Al1 Pt2 Sb1 Ti2 (I-42d, tetragonal) by r2SCAN shifted to the HSE06 gap → refractive index at 589 nm (across c) 5.65, refractive index at 589 nm (along c) 5.52
Nb1 S8 Ta4 (P63/mmc, hexagonal) by r²SCAN → nearest neighbours (Ta–S) 2.45 Å, nearest neighbours (Nb–S) 2.51 Å
C4H10Cl3N2O2U (P-1, triclinic) by r2SCAN+rVV10 → mean Bader charge (N) -1.39 e, mean Bader charge (H) 0.32 e, mean Bader charge (U) 2.24 e, mean Bader charge (C) 0.52 e, mean Bader charge (O) -1.27 e, mean Bader charge (Cl) -0.74 e
Ca2 Nb1 O6 V1 (P-1, triclinic) by r2SCAN+U → largest spin moment within a sphere 1.45 μB